First-principles data

At the DFT (r2SCAN) level, copper gold germanide (Cu2Au4Ge) [Cmmm, No. 65] shows an electric field gradient Vzz at Cu of 2.53 ×10²¹ V/m², a Cu-site field-gradient asymmetry parameter of 0.29, a modulus of the copper nuclear quadrupole coupling e²Qq/h of 13.4 MHz, a highest pure quadrupole resonance frequency of copper of 6.81 MHz, an electric field gradient Vzz at Ge of 4.62 ×10²¹ V/m² and a Ge-site field-gradient asymmetry parameter of 0.39.